{"compound": "otherwise H-covered Si(001) with a (2×1) reconstruction", "system": "reaction SiHCl3(g) → SiHCl2* + Cl* (dissociative adsorption) at the two atoms of one dimer (bare Si and bare Si), 2.36 nm² surface cell", "method": "rev-vdW-DF2//r²SCAN+rVV10", "remark": "not checked against measurements", "adsorption energy before reaction (negative if bound) [eV]": -0.38, "energy change on going from the separated reactants to the product [eV]": -2.28}